Simulation summary

With DFT (r2SCAN), we obtain for triclinic Al5P2AsSb2 (P1) a hole mass (harmonic mean over directions) of 0.351 m_e and an energy relative to the Imm2 order of -9.893 meV/atom.

With SCAN, we obtain for M'-type lutetium tantalate ((010) biaxial strain, ε = -1.5%) a hole mass (harmonic mean over directions) of 2.159 m_e.

Calculations on tetragonal lithium aluminum selenide (LiAlSe2) (I-42d) with DFT-PBEsol yield a hole mass (harmonic mean over directions) of 0.536 m_e, a shear modulus (Hill average) of 16.92 GPa, a Young's modulus (Hill average) of 44.42 GPa, an elastic constant C11 of 55.91 GPa and an elastic constant C12 of 26.01 GPa.

Calculations on triclinic Li2HSbS4 (P1) with DFT (LDA) (remark: doubtful) yield a hole mass (harmonic mean over directions) of 1.501 m_e.